{"compound": "polar orthorhombic (Pca21) ZrO2 with Mg on 6.25% of the cation sites and Ta on 12.5% of the cation sites", "system": "zero stress, single Zr26Ta4Mg2O64 SQS, homogeneous polarization switching via Pbcm, O ions crossing the cation planes", "method": "HSE06 on r2SCAN+rVV10 geometries", "calculated band gap (at the transition state) [eV]": 4.6}